Simulation summary

| Formula | Space group | Method | Permittivity at 633 nm (ε1) | Permittivity at 633 nm (ε2) |
|---|---|---|---|---|
| hexagonal cobalt(II) sulfide | - | r2SCAN meta-GGA | 3.7 | 15 |
| Hf2Rh2Al | No. 71 | r2SCAN meta-GGA | -2.8 | 17 |
| Mg4NiGa | No. 140 | r2SCAN meta-GGA | -13 | 16 |
| SrPdCuGa2 | No. 129 | r2SCAN meta-GGA | -16 | 13 |